DFT results

CaIn2Si2 in P4mm, +1% biaxial strain in the (001) plane by PBEsol => energy relative to the unstrained cell 1.404 meV/atom, mean in-plane stress, positive in tension 0.979 GPa
α-Zr in #194, biaxially strained by +1% in the (101̄0) plane by MACE-MPA-0 (machine-learned potential) => energy relative to the unstrained cell 2.116 meV/atom, mean in-plane stress, positive in tension 1.441 GPa
rhombohedral TaCu₃Se₃S in #160, biaxially strained by +1.5% in the (112̄0) plane by PET-OMAD-S (machine-learned potential) => energy relative to the unstrained cell 2.194 meV/atom, mean in-plane stress, positive in tension 1.066 GPa
rhombohedral BeK₄PAs in #160, sheared by +1.12% between the [11̄00] and [0001] axes by PET-MAD-S 1.6 (machine-learned potential) => energy relative to the unstrained cell 0.064 meV/atom, shear stress 0.054 GPa
orthorhombic Sn₂Cu₃Ag₃ in #38, biaxially strained by +2% in the (010) plane by PET-OMat-S (machine-learned potential) => energy relative to the unstrained cell 4.296 meV/atom, mean in-plane stress, positive in tension 2.001 GPa
trigonal GaInSb₂ in #156, biaxially strained by -1% in the (0001) plane by PBEsol => energy relative to the unstrained cell 2.037 meV/atom, mean in-plane stress, positive in tension -1.008 GPa
rhombohedral Al₃GaO₆ in #146, biaxially strained by +0.8% in the (0001) plane by CHGNet 0.3.0 (machine-learned potential) => energy relative to the unstrained cell 1.529 meV/atom, mean in-plane stress, positive in tension 3.367 GPa
orthorhombic Sn₄ZnCdO₁₀ in #38, biaxially strained by -2% in the (010) plane by LDA => energy relative to the unstrained cell 8.472 meV/atom, mean in-plane stress, positive in tension -5.197 GPa
SrCaMoWO8 in I-4, +2% biaxial strain in the (001) plane by PET-MAD-S 1.6 (machine-learned potential) => energy relative to the unstrained cell 5.074 meV/atom, mean in-plane stress, positive in tension 2.828 GPa
orthorhombic GaIn₆PAs₆ in #44, sheared by +2.4% between the [010] and [001] axes by LDA => energy relative to the unstrained cell 1.876 meV/atom, shear stress 0.949 GPa
trigonal Sn₂TiS₆ in #164, biaxially strained by -1.2% in the (0001) plane by PBE+D3(BJ) => energy relative to the unstrained cell 3.304 meV/atom, mean in-plane stress, positive in tension -2.005 GPa
tetragonal ScMgS₂I in #119, biaxially strained by -0.75% in the (001) plane by PBEsol => energy relative to the unstrained cell 0.546 meV/atom, mean in-plane stress, positive in tension -0.413 GPa